Calculated properties

Within r2SCAN meta-GGA, CdP2 (Pna21) is found to have a magnetic moment per atom of 0.0 μB/atom.
CsHgIn6 (P4/mmm) was studied in r2SCAN meta-GGA, where its magnetic moment per atom equals 0.0 μB/atom.
Er2O2Te (I4/mmm) was studied in r2SCAN meta-GGA (remark: 4f moments left out), where its magnetic moment per atom equals 0.0 μB/atom.
Sr2Zr7O16 (R-3) was studied in r2SCAN meta-GGA, where its magnetic moment per atom equals 0.0 μB/atom.
Within r2SCAN meta-GGA, LuMgAg (P-62m) is found to have a magnetic moment per atom of 0.0 μB/atom.
Ho3AlS6 (Cmc2_1) was studied in r2SCAN+rVV10 (remark: 4f moments left out), where its magnetic moment per atom equals 0.0 μB/atom.
La3Sc5O12 (Ia-3d) was studied in HSE06+D3, where its magnetic moment per atom equals 0.0 μB/atom.
CuPt-ordered Ga0.5Al0.5As was studied in r2SCAN+rVV10, where its magnetic moment per atom equals 0.0 μB/atom.
Within HSE06 hybrid DFT, bismuth scandate (R3c) is found to have a magnetic moment per atom of 0.0 μB/atom.
ditantalum boride (I4/mcm) was studied in r2SCAN meta-GGA, where its magnetic moment per atom equals 0.0 μB/atom.
Within HSE06 hybrid DFT, Sr2PdO3 (Immm) is found to have a magnetic moment per atom of 0.0 μB/atom.
Within r2SCAN meta-GGA, Al2BiP (I-42d) is found to have a magnetic moment per atom of 0.0 μB/atom.
Th4Bi3 (I-43d) was studied in r2SCAN+rVV10, where its magnetic moment per atom equals 0.0 μB/atom.
Within r2SCAN meta-GGA, Zr3Cu2Tl2 (Cmmm) (remark: the magnetic order is undecided) is found to have a magnetic moment per atom of 0.0 μB/atom.
Within HSE06 hybrid DFT, Na2TeO3 (P21/c) is found to have a magnetic moment per atom of 0.0 μB/atom.
Within r2SCAN+D4, TaSe (R-3m) is found to have a magnetic moment per atom of 0.0 μB/atom.